First-principles data

crystal & symmetry & system & functional & remark & defect formation energy [eV] \\
\hline
Ca2PtAu & Fm-3m & neutral Au-on-Pt antisite, 32-atom cell, from the pure elements & r²SCAN & - & 0.35 \\
VPO$_5$ (vanadium oxyphosphate) & - & neutral vanadium antisite on the phosphorus site in a sheet, 28-atom cell, from the pure elements & DFT-LDA & doubtful: it includes the strain energy of another functional's geometry & -0.02 \\